formula & space group & case & theory & net magnetic moment μ [μ_B/atom] \\
\hline
Sn4CoFe & I422, tetragonal & - & PBEsol & 0.2 \\
ScGdO2 & R-3m, rhombohedral & constrained to the LuScO2 lattice & PBEsol+SOC & 1.7 \\